## Q³ α-cristobalite SiO$_2$(101) surface (4.9 SiOH nm⁻²), band of the O-C stretch of CH3 bonded to O (the 3rd highest in wavenumber of 3 such; one mode per cell) at the reacting site after the step O-H* + Hf(OMe)4 → O-Hf(OMe)3* + MeOH, 1.6 nm² cell
r2SCAN+rVV10 results
remark: not checked against measurements; the product may have lower forms
infrared intensity (per cell, field normal to the surface): 12 km/mol